Simulation summary

GW (G0W0@PBEsol) run on InAlN2 (P3m1), +3% uniaxial strain along [0001] finished: calculated band gap = 1.41 eV; vs observed: Al0.5In0.5N (alloy, wurtzite, P63mc): optical gap = 2.56 eV (film, sputtered on sapphire, degenerate n-type 10^20-10^21 cm-3, Burstein-Moss shifted)
MACE-MPA-0 (machine-learned potential) run on SnSrZr2O6 (Amm2, #38) finished: lowest optical phonon at the zone centre (negative if imaginary) = -97.92 cm⁻¹
rev-vdW-DF2 run on ordered SnS0.5Se0.5, freestanding sheet, uniaxially strained by +1.2% along a shortest lattice vector (remark: doubtful) finished: electron affinity = 3.54 eV
RPBE run on ordered RbCl0.75Br0.25 (Pmmm, #47) finished: hole mass (harmonic mean over directions) = 1.085 m_e
modified Tersoff (force field) run on diamond cubic Si (Fd-3m, #227) finished: bulk modulus = 99 GPa; vs observed: bulk modulus = 99.2 GPa
PBE run on Sn3Ge8Si3 (Cm) finished: density of states within about 0.4 eV of the Fermi level = 0.083 states/eV per atom
PBE run on Hf2ZrNb2N5 (R-3m, #166) finished: lattice constant a = 3.175 Å, lattice constant c = 39.19 Å, density = 10.25 g/cm³, mean distance to the nearest neighbour = 2.242 Å, shortest distance from N to its first shell of neighbours = 2.231 Å, longest distance from N to its first shell of neighbours = 2.315 Å
PBE run on zinc-blende Si0.5Ge0.5 finished: volume = 21.9 Å³/atom
MACE-MPA-0 (machine-learned potential) run on GeTi2O6 (C2) finished: bulk modulus = 19 GPa
PET-MAD-S 1.6 (machine-learned potential) run on Nb2WGe6 (C222) (remark: without LO-TO splitting) finished: highest zone-center phonon frequency = 263 cm-1
PBEsol run on Ti2TaNbN4 (Pmm2, #25), using the Zr2TaNbN4 cell parameters finished: mean distance to the nearest neighbour = 2.221 Å, mean distance from the Ti site to its 6 nearest neighbours = 2.234 Å
PBEsol run on Ba2TiSnO6 (Fm-3m, #225) finished: calculated band gap = 2.98 eV